OsReCN₃ in P2₁
functional: r2SCAN meta-GGA
net magnetic moment: 0.00 μB/atom